Simulation summary

| crystal | case | theory | remark | calculated mean energy of the Se p level in the gap (above the valence band edge) [eV] | calculated bottom of the Se p level in the gap (above the valence band edge) [eV] | calculated top of the Se p level in the gap (above the valence band edge) [eV] | filling of the Se p level in the gap [%] | share on Se of the Se p level in the gap [%] |
|---|---|---|---|---|---|---|---|---|
| Se-doped SnO₂ (P42/mnm, 1.04% of O sites substituted, 5.7×10²⁰ cm⁻³) | supercell with periodic neutral dopants, lattice constants from r2SCAN for the undoped host, m site, no spin-orbit | DFT-r2SCAN | not checked against measurements; another form is close in energy, and other methods may prefer it | 0.63 | 0.62 | 0.64 | 100 | 45 |